Compound; Space group; System; Method; Remark; Substitutional energy [eV]
GeSi₇; P4̄m2, no. 115; phosphorus replacing silicon (site 4 of 4), -3% (001) epitaxial strain, dopant fraction 1/28; DFT-PBE; -; 0.15
α-SnO; P4/nmm; Ga substituting for Sn, under -0.75% of biaxial strain in the (001) plane, 1 in 16; MACE-MPA-0 (machine-learned potential); doubtful: it includes the strain energy of another functional's geometry; 0.45
RuNiAl₄; R3̄m, no. 166; copper replacing ruthenium, sublattice concentration 1/4; DFT-PBEsol; -; 0.16
NbZrO₄; P4̄m2, no. 115; nitrogen replacing oxygen (next to 2 Zr), sublattice concentration 1/16; SevenNet-l3i5 (machine-learned potential); -; 2.75
PdSeS; P2₁/c, no. 14; nitrogen replacing sulfur, sublattice concentration 1/8; r2SCAN+rVV10; doubtful; 2.42
cubic rhodium silicide; P2₁3, no. 198; arsenic replacing silicon, sublattice concentration 1/16; PET-MAD-S 1.6 (machine-learned potential); -; 1.56
SnGe₂SeTe₂; P3m1, no. 156; gallium replacing germanium (3-fold site), sublattice concentration 1/8; PW91; doubtful: it includes the strain energy of another functional's geometry; -0.09
VCr2O6; P42/mnm; Bi substituting for V, 1 in 4; DFT (r2SCAN); doubtful: it includes the strain energy of another functional's geometry; 6.33
LiPt₂Sn; P6₃/mmc, no. 194; indium replacing lithium, sublattice concentration 1/8; DFT-PBE; -; 0.23
Mg2CdZnO4; Cm; La substituting for Mg (site 2 of 2), 1 in 8; DFT-PBE; -; -0.67
Ga₅Al₃Se₈; P3m1, no. 156; germanium replacing aluminum (site 3 of 3), sublattice concentration 1/9; DFT (LDA); doubtful: it includes the strain energy of another functional's geometry; 1.99
Ga5BAs6; Pmm2; Sb substituting for As (site 4 of 4), 1 in 12; MACE-MPA-0 (machine-learned potential); -; 0.67
SnGe₄Si₇; P1, no. 1; antimony replacing germanium (site 1 of 4), sublattice concentration 1/8; DFT (r2SCAN); doubtful; 1.01
Ta₂SiGe; Imm2, no. 44; bismuth replacing silicon, sublattice concentration 1/8; MACE-MPA-0 (machine-learned potential); doubtful: it relaxed to a cell whose proportions differ from the given one's by over 8%; 2.81
CdHgS₂; P4̄m2, no. 115; zinc replacing cadmium, sublattice concentration 1/8; DFT (r2SCAN); -; -0.29
Cd₂MgZnS₃Te; Pm, no. 6; indium replacing cadmium (next to 3 S and 1 Te), sublattice concentration 1/8; DFT-PBEsol; -; 1.07
GeBi₂Te₄; R3̄m, no. 166; antimony replacing germanium, sublattice concentration 1/4; rev-vdW-DF2; -; 0.46
ThNi; Pnma, no. 62; manganese replacing nickel (site 2 of 2), sublattice concentration 1/16; PET-OMat-S (machine-learned potential); -; 1.16
antimony triselenide (Sb₂Se₃); Pnma, no. 62; chlorine replacing selenium (3-fold site), sublattice concentration 1/24; PBE+D3(BJ); -; -0.27
TbLaCo₄; F4̄3m, no. 216; strontium replacing terbium, sublattice concentration 1/4; DFT-PBEsol; -; 1.80
Sr3Si2Sb4; C2/c; S substituting for Sb (next to 1 Si), 1 in 16; DFT (r2SCAN); -; -1.15
SnSiTe; P4/nmm, no. 129; selenium replacing tellurium, sublattice concentration 1/8; DFT (LDA); doubtful: it includes the strain energy of another functional's geometry; -0.33
Mg₂PdAg; P4/mmm, no. 123; lead replacing silver, sublattice concentration 1/8; MACE-MPA-0 (machine-learned potential); -; 0.58
PdTeSe; P3m1, no. 156; sulfur replacing selenium, sublattice concentration 1/9; DFT (r2SCAN); -; 0.18
GST124 (GeSb₂Te₄); R3m, no. 160; phosphorus replacing tellurium (next to 3 Sb), sublattice concentration 1/16; DFT-PBE; -; 0.66
HfZrTiN₃; P3m1, no. 156; carbon replacing nitrogen (next to 3 Hf and 3 Zr), sublattice concentration 1/12; SevenNet-0 (machine-learned potential); -; 1.42
Sn₂Se₃S; -; aluminum replacing tin (next to 6 Se) in a sheet, sublattice concentration 1/12; DFT-PBE; -; -0.32
rutile (titanium dioxide); -; vanadium replacing titanium, sublattice concentration 1/8; AM05; doubtful: it includes the strain energy of another functional's geometry; 2.41
Mg₃ZnO₄; Pm3̄m, no. 221; lithium replacing zinc, sublattice concentration 1/8; PET-OMat-S (machine-learned potential); -; -1.31
Li4RhH4; I4/m; N substituting for H, 1 in 16; DFT-PBE; doubtful: it includes the strain energy of another functional's geometry; 0.03
Sc₂Ge₂Te₅; P3̄m1, no. 164; indium replacing germanium, sublattice concentration 1/8; rVV10; -; -0.19
SrCo₂As₂; I4/mmm, no. 139; copper replacing cobalt, sublattice concentration 1/10; MACE-MPA-0 (machine-learned potential); -; 0.50